According to M11, Rb2Li2ZrTe4 [C2] has a calculated widest DOS gap near the Fermi level E_F of 7.056 eV and a calculated energy gap between occupied and unoccupied states of 7.056 eV. At the PBEsol+D3(BJ) level, the (101) Ag2In2Sn surface [P4/mbm] (film thickness 9.1 Å) shows an E_vac − E_F of 4.06 eV. At the PET-OMat-S (machine-learned potential) level, Ru4Ga [I4/m] shows a V/N of 14.0 Å³ per atom. According to PBEsol, Mn3FeIr12 [Im-3m] has a V/N of 13.4 Å³ per atom.